Relaxed structures from a DFT study of interstitial H near the interface of orthorhombic HfO2(100) on amorphous SiO2

They can include metastable forms and reference structures, such as a clean host or a free molecule. Learned potentials proposed many of the starting structures, and made any amorphous part.

A periodic cell (HHf50O174Si37, charge +1), relaxed in r2SCAN:
262
Lattice="11.2608 0 0 0.0512 11.2991 0 0 0 25.829" pbc="T T T"
O 6.692 1.199 0.059
O 2.888 6.083 0.144
O 11.227 10.137 0.084
O 4.922 7.671 0.212
O 0.163 6.462 0.304
O 7.229 8.851 0.297
O 2.465 10.954 0.37
O 4.731 4.139 0.452
O 9.065 1.722 0.6
Hf 2.366 1.834 0.921
Hf 9.041 4.027 1.058
Hf 3.588 9.34 1.102
Hf 6.818 10.83 1.143
Hf 0.061 8.489 1.233
Hf 5.867 2.783 1.299
Hf 1.426 5.049 1.257
Hf 4.643 5.891 1.284
Hf 10.398 0.515 1.449
Hf 8.184 7.383 1.431
O 10.933 3.847 1.684
O 4.181 1.564 1.755
O 6.597 6.141 1.779
O 8.724 10.59 1.8
O 1.911 8.349 1.864
O 0.933 1.062 2.442
O 5.392 10.054 2.357
O 2.016 3.35 2.473
O 7.656 3.329 2.467
O 9.912 7.853 2.528
O 3.095 5.536 2.556
O 8.829 5.595 2.614
O 6.455 1.046 2.686
O 4.195 7.843 2.653
O 11.018 10.106 2.672
O 5.266 4.073 3.01
O 0.734 6.181 2.977
O 3.035 10.61 2.993
O 9.792 1.639 3.122
O 7.52 8.459 3.066
Hf 4.605 0.499 3.571
Hf 0.239 2.815 3.597
Hf 7.032 5.101 3.662
Hf 2.467 7.339 3.68
Hf 9.228 9.629 3.713
Hf 7.915 1.805 4.023
Hf 3.452 4.035 4.027
Hf 10.249 6.276 4.033
Hf 5.66 8.567 3.963
Hf 1.269 10.838 3.978
O 3.508 1.96 4.445
O 10.301 4.206 4.482
O 5.789 6.494 4.463
O 1.269 8.755 4.494
O 8.059 11.037 4.503
O 0.515 1.297 5.004
O 9.544 8.059 5.049
O 5.049 10.32 5.002
O 7.262 3.559 5.053
O 2.775 5.793 5.07
O 1.673 3.533 5.206
O 8.444 5.795 5.223
O 3.927 8.056 5.238
O 10.685 10.339 5.233
O 6.165 1.292 5.291
O 4.653 4.233 5.725
O 0.193 6.505 5.719
O 6.919 8.786 5.692
O 2.464 11.046 5.695
O 9.119 2.011 5.75
Hf 2.298 1.798 6.272
Hf 9.064 4.062 6.299
Hf 4.565 6.324 6.28
Hf 0.075 8.6 6.268
Hf 6.826 10.853 6.274
Hf 10.322 0.625 6.606
Hf 1.36 5.103 6.649
Hf 8.087 7.394 6.603
Hf 3.643 9.649 6.612
Hf 5.839 2.857 6.664
O 10.9 3.947 7.146
O 6.403 6.188 7.098
O 1.917 8.517 7.117
O 8.645 10.77 7.146
O 4.117 1.716 7.171
O 0.838 1.121 7.571
O 9.874 7.92 7.625
O 5.401 10.197 7.639
O 7.616 3.416 7.704
O 3.146 5.637 7.661
O 8.749 5.655 7.827
O 4.271 7.935 7.828
O 10.999 10.167 7.798
O 6.507 1.145 7.94
O 1.989 3.366 7.907
O 0.768 6.22 8.34
O 7.502 8.511 8.332
O 9.742 1.725 8.411
O 5.239 3.923 8.417
O 3.071 10.766 8.36
Hf 4.733 0.634 8.948
Hf 0.188 2.868 8.935
Hf 6.925 5.187 8.907
Hf 2.502 7.394 8.864
Hf 9.191 9.695 8.869
Hf 1.223 10.775 9.139
Hf 10.175 6.39 9.177
Hf 7.905 1.907 9.342
Hf 3.416 4.011 9.344
Hf 5.68 8.661 9.287
O 1.201 8.716 9.636
O 5.671 6.561 9.666
O 10.267 4.316 9.806
O 8.224 11.199 9.928
O 3.512 1.939 9.965
O 0.626 1.213 10.085
O 2.717 5.806 10.232
O 9.559 8.133 10.215
O 5.125 10.422 10.238
O 10.665 10.336 10.336
O 7.269 3.691 10.389
O 8.376 5.944 10.381
O 3.864 8.158 10.5
O 6.151 1.439 10.593
O 1.593 3.522 10.597
O 6.963 8.906 10.95
O 4.628 4.279 11.039
O 11.256 6.532 11.007
O 9.106 2.185 11.139
O 2.244 10.801 11.097
Hf 4.437 6.376 11.423
Hf 0.128 8.63 11.426
Hf 2.166 1.54 11.495
Hf 9.003 4.254 11.482
Hf 9.958 0.398 11.666
Hf 6.703 10.913 11.652
Hf 1.23 5.249 11.84
Hf 8.207 7.527 11.832
Hf 5.886 3.031 12.099
O 6.354 6.33 12.136
O 1.823 8.196 12.273
Hf 3.342 9.47 12.294
O 10.815 3.973 12.484
O 0.29 1.468 12.593
O 8.44 11.019 12.557
O 3.011 5.783 12.813
O 3.473 0.98 12.923
O 9.872 8.15 12.866
O 10.973 10.277 12.914
O 8.757 5.777 12.968
O 6.085 1.248 13.105
O 4.599 7.719 13.137
O 5.177 10.337 13.064
O 1.895 3.267 13.232
O 7.455 3.776 13.201
Si 0.281 2.862 13.392
O 7.273 8.234 13.531
O 4.533 3.398 13.569
Si 6.078 7.195 13.553
Si 4.786 0.495 13.762
O 0.799 5.833 13.758
Si 10.317 9.248 14.005
Si 7.795 5.124 14.131
O 2.713 9.843 14.156
Si 2.28 6.104 14.307
Si 3.154 3.488 14.366
O 6.452 5.972 14.594
O 10.977 2.681 14.843
O 0.324 8.684 14.815
O 9.184 9.593 15.106
O 2.883 4.863 15.16
O 2.559 7.419 15.174
Si 1.894 8.903 15.169
O 4.744 0.664 15.387
O 2.824 2.317 15.439
O 8.673 4.96 15.469
O 0.363 0.285 15.938
Si 11.006 1.753 16.167
Si 4.063 1.813 16.348
O 9.473 7.341 16.419
O 4.999 3.148 16.509
O 9.453 1.557 16.57
Si 9.184 8.933 16.605
Si 9.37 5.758 16.71
O 1.815 9.519 16.685
O 10.769 5.007 17.037
Si 0.573 10.461 17.125
O 0.539 2.615 17.281
O 7.44 3.084 17.276
O 7.761 9.143 17.404
O 10.429 9.655 17.378
Si 5.981 3.587 17.719
Si 8.631 2.165 17.819
O 3.629 1.39 17.857
Si 11.032 3.79 18.088
O 6.04 5.162 18.123
O 8.586 5.561 18.094
O 0.848 0.011 18.47
O 7.975 0.949 18.644
O 9.677 3.081 18.668
Si 7.053 8.907 18.874
O 5.503 2.764 19.026
Si 7.285 5.798 18.986
O 5.443 9.092 19.166
Si 4.194 1.867 19.323
O 0.669 4.296 19.308
O 7.26 7.369 19.277
O 1.194 6.909 19.626
Si 8.39 0.094 19.946
O 7.792 9.92 19.897
Si 0.309 10.969 19.935
O 9.974 0.008 20.017
O 4.643 0.563 20.139
O 0.511 9.387 20.061
Si 1.161 5.437 20.299
O 3.053 8.696 20.344
O 3.228 2.693 20.359
O 7.416 5.042 20.405
Si 1.511 8.236 20.506
Si 4.654 8.805 20.574
O 2.658 5.17 20.819
O 0.968 0.494 21.115
O 7.918 0.897 21.238
O 5.051 4.323 21.25
O 5.195 7.461 21.313
Si 3.514 3.939 21.392
O 0.218 5.48 21.631
Si 4.626 0.213 21.723
Si 6.561 4.601 21.7
O 4.959 9.93 21.709
O 1.056 7.934 22.044
O 7.207 3.258 22.299
O 3.215 0.536 22.391
Si 7.208 1.653 22.438
Si 1.635 0.713 22.552
O 5.703 1.078 22.552
O 6.482 5.779 22.821
Si 0.48 6.603 22.762
Si 5.469 7.045 22.852
O 3.207 3.761 22.985
O 1.266 2.171 23.18
O 10.349 6.715 23.61
O 4.074 6.75 23.611
O 1.201 10.894 23.642
O 6.2 8.221 23.731
O 8.061 1.343 23.776
O 1.6 6.25 23.846
Si 2.381 2.95 24.122
H 10.249 2.917 24.564
Si 2.816 7.011 24.614
O 9.415 3.361 24.775
O 3.223 1.845 24.933
Si 8.063 2.147 25.174
Si 10.087 6.686 25.183
O 2.594 8.519 25.151
Si 5.876 8.693 25.224
Si 1.141 11.035 25.232
O 1.723 3.668 25.495
O 5.191 10.121 25.582
O 0.506 1.189 25.75
O 7.29 3.496 25.751
O 8.883 5.799 25.824
O 9.642 8.117 25.795

A periodic cell (HHf50O174Si37, charge -1), relaxed in r2SCAN:
262
Lattice="11.2608 0 0 0.0512 11.2991 0 0 0 25.829" pbc="T T T"
O 2.882 6.022 0.144
O 9.679 8.006 0.094
O 11.223 10.109 0.089
O 4.967 7.654 0.219
O 8.689 0.628 0.27
O 0.406 6.806 0.294
O 7.258 8.876 0.272
O 4.831 4.16 0.4
O 2.451 10.936 0.407
Hf 9.049 4.204 0.885
Hf 2.369 1.82 0.955
Hf 1.085 4.979 0.954
Hf 3.619 9.339 1.098
Hf 6.929 10.866 1.068
Hf 5.886 2.809 1.303
Hf 4.628 5.883 1.276
Hf 0.045 8.514 1.296
Hf 8.202 7.434 1.449
Hf 10.336 0.403 1.46
O 4.193 1.614 1.793
O 10.844 3.707 1.813
O 6.573 6.148 1.837
O 1.935 8.433 1.909
O 8.724 10.337 1.97
O 7.699 3.347 2.436
O 1.999 3.392 2.432
O 5.487 10.07 2.359
O 0.96 1.052 2.457
O 6.533 1.046 2.638
O 3.219 5.566 2.648
O 8.874 5.613 2.573
O 4.209 7.887 2.645
O 9.932 7.865 2.634
O 11.02 10.158 2.737
O 0.738 6.135 2.928
O 9.731 1.576 3.025
O 5.295 3.999 3.047
O 3.094 10.637 3.018
O 7.519 8.355 3.191
Hf 4.669 0.505 3.544
Hf 0.252 2.803 3.545
Hf 7.049 5.108 3.619
Hf 2.468 7.298 3.613
Hf 9.214 9.594 3.803
Hf 7.92 1.831 3.998
Hf 3.434 4.035 3.989
Hf 10.28 6.252 4.019
Hf 5.664 8.564 3.953
Hf 1.311 10.828 3.968
O 3.495 1.921 4.444
O 10.301 4.18 4.502
O 5.778 6.467 4.492
O 1.272 8.727 4.508
O 8.063 11.059 4.553
O 0.503 1.264 5.002
O 5.062 10.323 5.018
O 7.271 3.56 5.061
O 2.758 5.787 5.107
O 9.565 8.012 5.124
O 1.675 3.515 5.201
O 8.444 5.785 5.21
O 3.933 8.047 5.242
O 6.149 1.304 5.262
O 10.693 10.308 5.276
O 9.137 2.004 5.741
O 4.636 4.217 5.736
O 0.203 6.476 5.735
O 6.934 8.797 5.737
O 2.456 11.02 5.731
Hf 2.313 1.78 6.238
Hf 4.571 6.307 6.248
Hf 9.081 4.057 6.268
Hf 0.101 8.574 6.263
Hf 6.835 10.864 6.263
Hf 10.339 0.612 6.585
Hf 5.845 2.864 6.636
Hf 1.384 5.085 6.637
Hf 8.102 7.381 6.594
Hf 3.665 9.631 6.597
O 6.408 6.176 7.11
O 1.938 8.502 7.137
O 4.125 1.706 7.172
O 10.911 3.935 7.158
O 8.649 10.77 7.171
O 0.844 1.119 7.574
O 7.625 3.411 7.706
O 3.164 5.621 7.688
O 9.886 7.917 7.658
O 5.412 10.192 7.654
O 8.767 5.647 7.824
O 4.288 7.929 7.842
O 11.016 10.157 7.809
O 6.517 1.142 7.931
O 2.006 3.354 7.91
O 0.784 6.215 8.349
O 9.75 1.719 8.421
O 5.253 3.913 8.426
O 7.519 8.494 8.363
O 3.085 10.759 8.376
Hf 4.737 0.629 8.929
Hf 0.196 2.861 8.915
Hf 6.935 5.186 8.887
Hf 2.516 7.387 8.854
Hf 9.207 9.69 8.859
Hf 1.233 10.775 9.124
Hf 10.187 6.392 9.166
Hf 7.912 1.91 9.32
Hf 3.426 4.019 9.321
Hf 5.692 8.662 9.276
O 1.224 8.715 9.65
O 5.682 6.557 9.68
O 10.284 4.314 9.81
O 8.237 11.201 9.944
O 3.524 1.937 9.966
O 0.638 1.208 10.09
O 2.732 5.806 10.245
O 9.574 8.133 10.234
O 5.142 10.424 10.242
O 10.677 10.334 10.336
O 7.28 3.692 10.393
O 8.387 5.947 10.376
O 3.879 8.159 10.522
O 6.164 1.444 10.592
O 1.603 3.523 10.596
O 4.637 4.275 11.045
O 11.272 6.534 11.011
O 6.969 8.906 10.971
O 9.116 2.19 11.139
O 2.261 10.803 11.107
Hf 4.459 6.372 11.422
Hf 0.142 8.632 11.417
Hf 2.178 1.546 11.48
Hf 9.022 4.254 11.464
Hf 9.964 0.405 11.65
Hf 6.723 10.919 11.639
Hf 1.248 5.248 11.827
Hf 8.222 7.528 11.823
Hf 5.905 3.034 12.078
O 6.375 6.321 12.145
O 1.83 8.205 12.295
Hf 3.357 9.467 12.275
O 10.826 3.978 12.487
O 0.295 1.473 12.601
O 8.456 11.027 12.565
O 3.02 5.79 12.814
O 3.482 1 12.925
O 9.884 8.155 12.871
O 10.99 10.289 12.906
O 8.778 5.777 12.958
O 6.099 1.253 13.102
O 5.182 10.342 13.059
O 1.912 3.277 13.223
O 7.472 3.771 13.203
O 4.62 7.708 13.154
Si 0.299 2.87 13.387
O 7.296 8.223 13.546
O 4.556 3.408 13.571
Si 6.101 7.188 13.558
Si 4.795 0.502 13.748
O 0.807 5.835 13.757
Si 10.328 9.265 13.99
Si 7.819 5.122 14.115
O 2.736 9.849 14.158
Si 2.286 6.112 14.3
Si 3.171 3.5 14.352
O 6.479 5.964 14.602
O 0.328 8.711 14.823
O 11.029 2.714 14.857
O 9.195 9.626 15.09
O 2.895 4.872 15.155
O 2.553 7.425 15.18
Si 1.904 8.916 15.161
O 4.754 0.669 15.378
O 2.832 2.331 15.432
O 8.716 4.969 15.448
O 0.395 0.321 15.956
Si 11.042 1.791 16.181
Si 4.074 1.821 16.33
O 9.479 7.371 16.404
O 5.01 3.156 16.485
O 9.483 1.592 16.567
Si 9.189 8.965 16.584
Si 9.391 5.784 16.685
O 1.822 9.534 16.683
O 10.79 5.045 17.047
Si 0.585 10.479 17.126
O 7.451 3.101 17.249
O 0.553 2.654 17.312
O 7.76 9.185 17.372
O 10.431 9.684 17.364
Si 5.991 3.605 17.689
O 3.648 1.405 17.845
Si 8.643 2.192 17.807
Si 11.034 3.831 18.109
O 6.042 5.186 18.067
O 8.586 5.583 18.055
O 0.846 0.019 18.481
O 7.994 0.973 18.629
O 9.67 3.118 18.664
Si 7.042 8.944 18.837
Si 7.28 5.833 18.931
O 5.52 2.79 19.001
O 5.432 9.104 19.137
O 7.258 7.403 19.215
Si 4.218 1.882 19.31
O 0.63 4.339 19.353
O 1.27 6.913 19.663
Si 8.385 0.119 19.941
O 7.776 9.949 19.866
Si 0.302 10.947 19.941
O 9.967 0.002 20.019
O 0.501 9.362 20.021
O 4.682 0.578 20.115
O 3.255 2.696 20.348
O 7.408 5.096 20.35
Si 1.125 5.462 20.372
O 3.061 8.774 20.363
Si 1.533 8.259 20.534
Si 4.67 8.83 20.57
O 2.583 5.118 20.937
O 0.961 0.439 21.135
O 7.898 0.921 21.222
O 5.029 4.405 21.175
O 5.175 7.476 21.307
Si 3.529 3.923 21.415
Si 6.54 4.661 21.639
Si 4.66 0.223 21.703
O 0.138 5.588 21.653
O 5.059 9.955 21.674
O 1.076 7.99 22.067
O 7.191 3.311 22.187
O 3.225 0.45 22.345
Si 7.198 1.724 22.41
O 5.694 1.14 22.529
Si 1.654 0.663 22.564
O 6.49 5.811 22.778
Si 0.448 6.685 22.818
Si 5.458 7.06 22.857
O 3.341 3.662 23.008
O 1.34 2.148 23.131
O 4.085 6.711 23.614
O 8.073 1.495 23.726
O 10.36 6.871 23.677
O 6.182 8.243 23.716
O 1.214 10.884 23.677
O 1.621 6.253 23.82
Si 2.466 2.848 24.114
Si 2.83 6.984 24.644
O 3.238 1.71 24.933
O 2.698 8.511 25.149
Si 5.894 8.694 25.229
Si 8.001 1.887 25.285
Si 10.158 6.509 25.262
Si 1.129 11.036 25.271
H 9.477 2.613 25.516
O 1.832 3.571 25.476
O 10.645 4.872 25.498
O 5.216 10.123 25.577
O 7.425 3.395 25.727
O 0.474 1.171 25.8
O 6.445 1.25 25.816
O 8.584 5.962 25.765

A periodic cell (HHf50O174Si37, charge +1), relaxed in HSE06:
262
Lattice="11.2608 0 0 0.0512 11.2991 0 0 0 25.829" pbc="T T T"
O 11.212 10.12 0.038
O 6.704 1.064 0.147
O 8.622 5.825 0.06
O 2.903 6.036 0.139
O 4.928 7.653 0.213
O 9.263 1.886 0.315
O 7.246 8.831 0.267
O 4.857 4.173 0.423
O 0.167 6.41 0.388
O 2.473 10.915 0.361
Hf 2.366 1.798 0.928
Hf 9.068 4.057 1.018
Hf 11.275 8.431 1.144
Hf 3.547 9.284 1.104
Hf 5.853 2.788 1.333
Hf 1.43 5.031 1.286
Hf 4.656 5.899 1.298
Hf 6.798 10.679 1.258
Hf 10.421 0.537 1.405
Hf 8.211 7.371 1.405
O 8.749 10.682 1.75
O 4.194 1.595 1.779
O 10.938 3.832 1.762
O 6.568 6.201 1.879
O 1.871 8.314 1.867
O 0.911 1.063 2.429
O 7.64 3.311 2.418
O 5.31 10.019 2.398
O 2.026 3.318 2.483
O 9.907 7.864 2.536
O 3.1 5.512 2.555
O 8.835 5.572 2.617
O 11.008 10.124 2.634
O 6.436 1.002 2.718
O 4.17 7.814 2.657
O 9.761 1.657 3.046
O 5.265 4.053 3.001
O 0.747 6.137 3.023
O 7.498 8.615 2.994
O 3.002 10.632 2.983
Hf 4.576 0.482 3.59
Hf 0.222 2.816 3.592
Hf 7.032 5.091 3.66
Hf 2.439 7.323 3.679
Hf 9.252 9.635 3.697
Hf 7.909 1.787 4.017
Hf 3.441 4.022 4.037
Hf 10.247 6.266 4.039
Hf 5.655 8.541 3.971
Hf 1.242 10.823 3.967
O 3.516 1.96 4.465
O 10.303 4.206 4.507
O 5.807 6.491 4.486
O 1.264 8.753 4.498
O 8.087 11.043 4.51
O 0.506 1.281 4.992
O 7.27 3.541 5.04
O 9.536 8.059 5.04
O 5.051 10.304 5.006
O 2.777 5.78 5.074
O 1.674 3.521 5.21
O 8.442 5.788 5.22
O 3.925 8.043 5.24
O 10.687 10.328 5.229
O 6.174 1.277 5.306
O 9.135 2.009 5.726
O 4.666 4.233 5.715
O 0.19 6.508 5.723
O 6.927 8.78 5.674
O 2.468 11.044 5.68
Hf 2.291 1.781 6.268
Hf 9.063 4.051 6.295
Hf 4.56 6.313 6.283
Hf 0.07 8.59 6.268
Hf 6.828 10.836 6.271
Hf 10.314 0.616 6.603
Hf 8.082 7.386 6.602
Hf 3.633 9.639 6.609
Hf 5.833 2.845 6.664
Hf 1.353 5.095 6.651
O 6.4 6.194 7.107
O 1.911 8.519 7.12
O 4.108 1.723 7.178
O 10.895 3.952 7.155
O 8.643 10.775 7.153
O 0.826 1.119 7.566
O 9.864 7.917 7.624
O 5.393 10.193 7.632
O 7.606 3.411 7.697
O 3.136 5.633 7.659
O 8.742 5.651 7.823
O 4.261 7.933 7.829
O 10.992 10.163 7.794
O 6.496 1.141 7.946
O 1.979 3.365 7.908
O 0.766 6.223 8.334
O 7.499 8.52 8.318
O 3.064 10.77 8.349
O 9.737 1.732 8.396
O 5.235 3.928 8.41
Hf 4.724 0.626 8.943
Hf 0.181 2.86 8.931
Hf 6.919 5.18 8.903
Hf 2.496 7.386 8.862
Hf 9.19 9.687 8.867
Hf 1.219 10.765 9.139
Hf 10.172 6.377 9.175
Hf 7.901 1.899 9.339
Hf 3.413 3.999 9.342
Hf 5.678 8.656 9.282
O 1.203 8.715 9.636
O 5.676 6.563 9.667
O 10.273 4.314 9.809
O 8.242 11.203 9.934
O 3.516 1.937 9.97
O 0.627 1.207 10.079
O 2.722 5.798 10.228
O 9.56 8.123 10.21
O 5.135 10.419 10.228
O 10.666 10.327 10.332
O 7.273 3.685 10.385
O 8.379 5.936 10.376
O 3.867 8.152 10.496
O 6.157 1.434 10.593
O 1.598 3.514 10.597
O 6.973 8.911 10.935
O 4.635 4.279 11.03
O 11.261 6.527 10.998
O 9.11 2.186 11.126
O 2.251 10.801 11.09
Hf 4.438 6.37 11.416
Hf 0.122 8.62 11.42
Hf 2.159 1.534 11.494
Hf 9.003 4.248 11.479
Hf 9.947 0.394 11.656
Hf 6.7 10.911 11.65
Hf 1.229 5.24 11.838
Hf 8.201 7.523 11.823
Hf 5.885 3.028 12.094
O 6.355 6.335 12.131
O 1.817 8.196 12.265
Hf 3.336 9.46 12.292
O 10.813 3.968 12.487
O 0.282 1.469 12.585
O 8.432 11.035 12.557
O 3.007 5.78 12.805
O 3.461 0.982 12.927
O 9.865 8.15 12.86
O 10.96 10.274 12.902
O 8.753 5.777 12.958
O 6.074 1.248 13.099
O 4.598 7.714 13.127
O 5.165 10.344 13.053
O 1.889 3.262 13.236
O 7.45 3.784 13.194
Si 0.277 2.856 13.393
Si 6.077 7.199 13.544
O 7.266 8.238 13.517
O 4.524 3.394 13.554
O 0.803 5.824 13.75
Si 4.775 0.499 13.756
Si 10.312 9.248 13.996
Si 7.79 5.133 14.119
O 2.713 9.833 14.152
Si 2.279 6.099 14.297
Si 3.155 3.487 14.361
O 6.449 5.979 14.583
O 10.978 2.668 14.842
O 0.32 8.69 14.803
O 2.887 4.863 15.149
O 9.187 9.6 15.1
O 2.549 7.414 15.166
Si 1.889 8.898 15.16
O 4.745 0.666 15.38
O 2.836 2.324 15.442
O 8.668 4.982 15.458
O 0.366 0.299 15.963
Si 11.006 1.764 16.18
Si 4.077 1.818 16.342
O 9.47 7.357 16.414
O 5.014 3.15 16.493
O 9.456 1.57 16.584
Si 9.188 8.947 16.599
Si 9.367 5.775 16.698
O 1.811 9.515 16.672
O 10.762 5.025 17.028
Si 0.58 10.46 17.127
O 0.532 2.638 17.287
O 7.443 3.095 17.276
O 7.768 9.168 17.397
O 10.434 9.66 17.372
Si 5.985 3.607 17.701
Si 8.635 2.187 17.827
O 3.653 1.399 17.854
Si 11.028 3.819 18.087
O 6.043 5.184 18.09
O 8.582 5.582 18.08
O 0.922 11.286 18.479
O 7.99 0.981 18.669
O 9.675 3.112 18.666
Si 7.059 8.933 18.863
O 5.498 2.805 19.013
Si 7.278 5.825 18.96
O 5.451 9.114 19.16
Si 4.21 1.887 19.316
O 0.655 4.333 19.307
O 7.255 7.393 19.252
O 1.238 6.921 19.642
O 7.802 9.942 19.886
Si 0.329 10.959 19.943
O 9.997 0.014 20.012
Si 8.416 0.106 19.951
O 4.689 0.598 20.136
O 0.51 9.38 20.086
Si 1.151 5.454 20.318
O 3.061 8.74 20.348
O 3.238 2.693 20.356
O 7.397 5.078 20.381
Si 1.532 8.246 20.527
Si 4.662 8.828 20.566
O 2.63 5.145 20.858
O 0.994 0.483 21.119
O 5.043 4.333 21.244
O 7.971 0.899 21.26
O 5.174 7.478 21.31
Si 3.514 3.93 21.4
O 0.19 5.525 21.628
Si 4.664 0.23 21.712
Si 6.553 4.629 21.674
O 4.998 9.952 21.69
O 1.095 7.939 22.063
O 7.225 3.287 22.247
O 3.253 0.537 22.382
Si 7.234 1.692 22.412
Si 1.672 0.695 22.549
O 5.744 1.091 22.548
O 6.469 5.796 22.802
Si 0.45 6.636 22.779
Si 5.446 7.052 22.844
O 3.245 3.732 22.997
O 1.318 2.142 23.194
O 4.059 6.742 23.605
O 10.347 6.782 23.629
O 1.251 10.864 23.628
O 6.165 8.232 23.721
O 8.088 1.427 23.769
O 1.575 6.229 23.853
Si 2.431 2.914 24.134
Si 2.802 6.969 24.616
H 11.072 4.108 24.795
O 3.285 1.841 24.966
O 10.236 4.538 25.011
Si 10.077 6.328 25.172
O 2.58 8.473 25.166
Si 5.873 8.679 25.222
Si 1.158 10.994 25.214
Si 7.899 1.918 25.263
O 1.737 3.627 25.499
O 5.196 10.093 25.629
O 0.564 1.154 25.736
O 7.387 3.399 25.651
O 9.669 7.903 25.794
